Calculated properties

VIrPt₂ (P4/mmm, No. 123); r2SCAN meta-GGA; net magnetization 0.19 T; Fermi-level spin polarization 41 %
MgPtTaO6 (P42nm); r2SCAN meta-GGA; net magnetization 0.12 T; Fermi-level spin polarization -79 %
YTi4Co5 (P4/mmm); r2SCAN meta-GGA; net magnetization 0.33 T; Fermi-level spin polarization 62 %
Ti2MnRh3 (Cmmm); r2SCAN meta-GGA; net magnetization 0.61 T; Fermi-level spin polarization -27 %
Cs₃EuF₆ (R3̄m, No. 166); r2SCAN meta-GGA; net magnetization 0.27 T
YMgGe (Pnma); r2SCAN meta-GGA; net magnetization 0.10 T; Fermi-level spin polarization 1 %
NiPd₄ (R3̄m, No. 166); r2SCAN meta-GGA; net magnetization 0.38 T; Fermi-level spin polarization -60 %
Mn₂Ni₄Zn₃ (P3̄m1, No. 164); r2SCAN meta-GGA; net magnetization 0.99 T; Fermi-level spin polarization -9 %